Simulation summary

With rev-vdW-DF2, we obtain for the reaction cyclo[C(CH2CH3)(O)CHCHCHCHCH]* → PhEt* + O* on Mo(321) (PhEt: ethylbenzene) a TS C···O distance (bond cleavage) of 1.81 angstrom, a ν‡ (magnitude of the imaginary frequency, fixed slab) of 281 cm^-1, a transition-state net Bader charge of the adsorbate of -1.74 e and an E_ZPE(TS) − E_ZPE(IS) of -0.04 eV.

Calculations on the reaction Hf(NMe2)4 → C8H23HfN4* + H* (by C-H scission; Hf(NMe2)4 = tetrakis(dimethylamido)hafnium) at a full inhibitor layer of trimethoxy(propyl)silane (bound by Si(nPr)(OMe)3 → SiC5H13O2* + CH2O* + ½ H2; 2.0 per nm²), less one molecule per cell, on pristine W(110) (surface cell area 1.48 nm², p = 10 Pa) with transition-state theory on r2SCAN+rVV10 (remark: not checked against measurements; the reference layer relaxed to a lower form; with estimated vibrations) yield an Arrhenius activation energy of the reaction from the adsorbed state at 250 °C of 0.38 eV, a log10 of the attempt frequency for reaction from the adsorbed state in s⁻¹ at 250 °C of 13.1, a log10 of the surface reaction rate constant relative to the adsorbed state, k in s⁻¹, T = 250 °C of 9.4, a base-10 logarithm of the reverse rate coefficient in s⁻¹ at 250 °C of -1.7 and a lg of the reactive collision probability at the surface at 250 °C of 0.0.